Simulation summary

With r2SCAN+SOC, we obtain for VRu3 (Pm-3m) a V/N of 13.5 Å³ per atom.

Calculations on V₂GaC (P6₃/mmc, No. 194) with AM05 yield a formation enthalpy of -0.58 eV per atom.

As measured, SiO2 (amorphous) has an electron mass of 0.5 m_e (film, tunnelling effective mass, thermally grown thin oxide, Fowler-Nordheim tunnelling). With DFT-HSE06, we obtain for SiO₂ (P6₃22, No. 182) (uniaxial strain ∥ [0001]: -2.4%, transverse dimensions constant) an effective mass of electrons of 0.58 mₑ.

Calculations on Li₂BeSiTe₄ (P1, No. 1) ((001) biaxial strain, ε∥ = +4.5%, ε⊥ = 0) with DFT-HSE06 (remark: doubtful) yield an orientationally averaged effective hole mass (harmonic average) of 0.668 mₑ.

Calculations on LiYbAg₂Sb₂ (P3̄m1, No. 164) (under biaxial strain of -3% in the (0001) plane) with DFT-r2SCAN yield a length of lattice vector a of 4.452 angstrom, a unit-cell edge length c of 7.515 angstrom, a density of 8.230 g cm⁻³, a nearest-neighbor distance averaged over all atoms of 2.814 angstrom, a smallest first-neighbour distance of lithium of 2.737 angstrom and a maximum first-shell Li–neighbour separation r_max of 2.737 angstrom.

With PET-OMat-S (machine-learned potential), we obtain for V₃Hf₃GeSi₂ (P6̄2m, No. 189) a formation enthalpy of -0.24 eV per atom.

Calculations on RbYIn₂Br₆ (R3, No. 146) (under biaxial strain of -0.8% in the (101̄0) plane) with SevenNet-l3i5 (machine-learned potential) yield an elastic strain energy of 0.040 meV atom⁻¹ and an avg. in-plane stress (+ = tension) of -0.021 GPa.

Calculations on Na4ZnBi2 (R-3m) with DFT-PBEsol (remark: doubtful: the gap is so narrow that the bands may be crossed or inverted) yield a theoretical Eg^dir of 0.322 eV.

Calculations on Cs2Na2Mg4Sb3As (I4mm) with DFT-PBEsol yield a Debye temperature from elastic wave velocities of 164.2 K.

With DD-RSH-CAM, we obtain for C₇H₃ClN₂O₂ (P1̄, No. 2) ((001) biaxial strain, ε∥ = +2.25%, ε⊥ = 0) a theoretical band gap of 5.90 eV.

With LDA (VWN), we obtain for L12 Pd₃Sn a theoretical band gap of 0.00 eV.

Calculations on Hf₂Mn₃Fe (R3̄m, No. 166) ((101̄0) biaxial strain, ε∥ = +2.25%, ε⊥ = 0) with PBEsol+DMFT yield a largest persistent d-electron local moment in the paramagnet of 1.030 μB, a max. d-shell μ_inst of 2.283 μB and a mass enhancement m*/m of 2.051.

Calculations on C₁₀H₈ (P2₁/c, No. 14) with SevenNet-0+D3(BJ) (machine-learned potential) (remark: without LO-TO splitting) yield a maximum zone-center phonon frequency (no LO-TO splitting) of 3088 cm-1.

With DFT-PBEsol, we obtain for Mg₂Zn₂CdSe₄Te (Cm, No. 8) (R3m-ordered, unlike-pair fraction 20%) a V/N of 26.3 Å³ per atom.

Calculations on Y₅NiTe₄ (I4/m, No. 87) with DFT-PBEsol yield an electronic DOS in a window of about ±0.2 eV centered on the Fermi energy of 0.745 states/eV per atom, a G_VRH of 32.71 GPa, a Hill-averaged Young's modulus of 83.68 GPa, an elastic constant C11 of 119.2 GPa, an elastic constant C12 of 41.38 GPa and an elastic constant C13 of 21.98 GPa.

With PET-OMAD-S (machine-learned potential), we obtain for GaScIn₂N₄ (I4̄m2, No. 119) a V/N of 11.5 Å³ per atom.

Calculations on Fe₃Cu₄ (R3, No. 146) (under biaxial strain of +4.5% in the (101̄0) plane) with PET-OMat-S (machine-learned potential) yield a V/N of 12.4 Å³ per atom.

Calculations on Mn2Fe3Ni5 (P4/mmm) with MEAM (force field) yield a V/N of 11.6 Å³ per atom.

In experiments on unstrained Al2Se3 (wurtzite, P63mc), the band gap is 3.1 eV (298 K). Calculations on Al₂Se₃ (Pna2₁, No. 33) (uniaxial strain ∥ [100]: +1.6%, transverse dimensions constant) with DFT-PBEsol yield a theoretical Eg^dir of 0.871 eV.

With DFT-PBEsol, we obtain for In₄NPBi₂ (P3m1, No. 156) (under 4 GPa) a length of lattice vector a of 3.442 angstrom, a unit-cell edge length c of 18.32 angstrom, a density of 8.150 g cm⁻³, a nearest-neighbor distance averaged over all atoms of 2.553 angstrom, a smallest first-neighbour distance of indium of 2.121 angstrom and a maximum first-shell In–neighbour separation r_max of 3.442 angstrom.

Calculations on Zr6N (P-31m) with DFT-r2SCAN yield a formation enthalpy of -0.60 eV per atom.

Calculations on SrCa₄MgO₆ (C2/m, No. 12) with DSH yield a strong-absorption edge at α = 10 × 10⁴ cm⁻¹ of 7.515 eV, an optical reflectivity at a wavelength of 589 nm of 7.219 %, an index of refraction n for 589 nm light of 1.735, an extinction coefficient k at 589 nm of 0.000, an index of refraction n for 193 nm light of 1.964 and an extinction coefficient k at 193 nm of 0.000.

With mBJ, we obtain for InGa₄PSb₄ (I4̄, No. 82) an orientationally averaged effective hole mass (harmonic average) of 0.137 mₑ.

With PET-MAD-S 1.6 (machine-learned potential), we obtain for Y₂NBi (P4/nmm, No. 129) an elastic constant C44 of 22.32 GPa and an isotropic Poisson ratio (VRH) of 0.335.